Calculated properties

DFT (r2SCAN) predicts that FeZr2S4 [Cm] has a shortest Fe–S bond length of 2.24 Å and a shortest Zr–S bond length of 2.52 Å.
r2SCAN+U gives PaMo5O16 [P2] an electron density-of-states effective mass of 3.9 m_0, an effective conduction band density of states (300 K) of 1.9e+20 cm^-3, an energy distance to the next-lowest conduction band with the same spin orientation of 0.01 eV, a hole effective mass of 7.3 m_0, a valence-band density-of-states effective mass of 6.7 m_0 and an effective density of states for holes at T = 300 K of 4.4e+20 cm^-3.
DFT (r2SCAN) predicts that Mg11Rh2 [I-43m] has a spectral position of the reflectivity minimum of 610 nm and a reflectance at the dip of 63 %.
r2SCAN + spin-orbit coupling predicts that Fe5Ni [Cmmm] has a magneto-crystalline anisotropy energy density K_MCA of 0.15 MJ/m³, a MCA energy of 0.011 meV per magnetic atom, an anisotropy field Ba of 0.15 T, a magnetic hardness parameter κ of 0.18, a BH_max limit of 275 kJ/m³ and a spin part of the magnetisation of 2.42 T.
DFT (r2SCAN) gives Rh2InAl [P4/mmm] a lightness (L*) of 75, a CIELAB red-green coordinate a* of 3, a CIELAB b* (+ yellow, − blue) of 1 and a chroma (C*ab) of 3.
r2SCAN+rVV10 gives Ba2NiPaS5 [Cmc2_1] a total magnetic moment per atom of 0.00 μB per atom.
r2SCAN+rVV10 shifted to the HSE06 gap predicts that C9H11BrN2O4 [P21] has a principal index of refraction at λ = 589 nm with vibration direction 34° from c of 1.60, a nb(589 nm) of 1.86 and a RI at 589 nm (vibration direction 31° from a) of 1.87.
r2SCAN+rVV10 gives Cu2BrCl3 [C2/m] an electron density-of-states effective mass of 9.2 m_0, an effective conduction band density of states (300 K) of 7e+20 cm^-3, an energy distance to the next-lowest conduction band with the same spin orientation of 0.11 eV, a hole effective mass of 1.0 m_0, a valence-band density-of-states effective mass of 5.3 m_0 and an effective density of states for holes at T = 300 K of 3.1e+20 cm^-3.
r2SCAN+U gives Pb2NiNpO8 [Cmmm] a theoretical Eg of 1.40 eV.
DFT (r2SCAN) gives KNaScF5 [C2/c] an energy above hull (E_hull) of 45 meV per atom, a cohesive energy Ec of 4.94 eV/atom and a density ρ of 2.56 g/cc.
r2SCAN+rVV10 gives Cs3TmBi2Se6 [C2/m] an electron effective mass along a direction 2° from [100] of 0.31 m_0, an electron effective mass along [010] of 0.35 m_0 and a me* (2° from c*) of 3.9 m_0.
r2SCAN+rVV10 gives Sr3AgN [Pm-3m] a real part of the dielectric function at 633 nm of 2.2 and an optical dielectric constant (imaginary part, 633 nm) of 3.6.
DFT (r2SCAN) predicts that HfZrFe2Ir2Al2 [P-4m2] has a mean Bader charge on hafnium atoms of 1.65 e, a mean Bader charge on zirconium atoms of 1.64 e, a mean Bader charge on iron atoms of -0.62 e, a mean Bader charge on iridium atoms of -2.85 e and a mean Bader charge on aluminum atoms of 1.83 e.
DFT (r2SCAN) gives LaEuH5 [I41md] a mean interband ε″ (800–2500 nm) of 3.9.
DFT (r2SCAN) predicts that LiAc2HS3 [Immm] has a theoretical direct band gap with SOC of 2.47 eV.
DFT (r2SCAN) predicts that La2NiIr2 [Immm] has a 5d-projected electron count per Ir site in the occupied bands of 8.0 and an EF-referenced center of mass of the occupied Ir 5d partial DOS of -2.63 eV.
DFT (r2SCAN) predicts that Na3Ag3ZnCl8 [R-3m] has a shortest Zn–Cl bond length of 2.49 Å, a shortest Ag–Cl bond length of 2.77 Å and a shortest Na–Cl bond length of 2.77 Å.
DFT (r2SCAN) gives Sc5Al2Te2 [Cmce] a 5p-projected electron count per Te site in the occupied bands of 4.6 and an EF-referenced center of mass of the occupied Te 5p partial DOS of -4.26 eV.
DFT (r2SCAN) predicts that RbNa8Ga3P6 [Pnma] has a mean Bader charge on rubidium atoms of 0.75 e, a mean Bader charge on sodium atoms of 0.82 e, a mean Bader charge on gallium atoms of 0.52 e and a mean Bader charge on phosphorus atoms of -1.48 e.
DFT (r2SCAN) predicts that KTl3F6 [P2_1/c] has a Vzz(K) of -1.80 ×10²¹ V/m², an asymmetry parameter η of the K EFG tensor of 0.25, an absolute value of the nuclear quadrupole coupling constant of potassium of 2.62 MHz and a highest pure quadrupole resonance frequency of potassium of 1.32 MHz.
r2SCAN+rVV10 predicts that Ba2SrLaS4 [P2/m] has a luminous transmittance T_lum for a 10 nm thin film of 94 %, an energy width ΔE of the hyperbolic window of 0.00 eV and a mean interband ε″ (800–2500 nm) of 0.61.
DFT (r2SCAN) gives WNi2Rh3 [Cmmm] a theoretical Eg^SOC of 0.00 eV.
DFT (r2SCAN) gives MgIrPtIn [F-43m] an average volume of magnesium atoms by Bader partitioning of 5.1 Å3, an average volume of iridium atoms by Bader partitioning of 22.9 Å3, an average volume of platinum atoms by Bader partitioning of 22.4 Å3 and an average volume of indium atoms by Bader partitioning of 14.1 Å3.
DFT (r2SCAN) gives Lu2AlSi2 [Immm] a reflectivity at 450 nm of 50 %, a reflectivity at 550 nm of 50 %, a reflectivity at 633 nm of 52 % and a reflectivity at 650 nm of 52 %.